DFT results

amorphous SiO₂ with an OH coverage of 4.1 nm⁻², etch step (*O)3Si(OH) + HF(g) → (*O)3SiF + H2O(g) (HF replacing OH), reactant-state bonds at one Si centre: r(Si–O) = 1.60/1.63/1.64/1.64 Å, cell area = 1.45 nm² by r2SCAN+rVV10 (remark: this method missed its lab check on barriers; one patch of a glass that a learned potential made; one site of one small amorphous model; the surface is metastable, as it has a lower form) -> E_a from the adsorbed state 1.21 eV, ΔE_TS (relative to the separated reactants) 0.65 eV, reverse activation energy from the adsorbed products 1.28 eV
H:Si(001)-2×1, reaction SnCl2(g) + H* → SnHCl2* (insertion in a surface bond) at a surface Si atom, lateral cell size 2.36 nm² by RPBE//r2SCAN+rVV10 (remark: not checked against measurements) -> activation energy E_a measured from the adsorbed state 1.38 eV, ΔE_TS (vs. separated reactants) 1.70 eV, activation energy of the backward reaction 1.38 eV, overall kinetic barrier (largest E_later − E_earlier over all pairs of states) 1.70 eV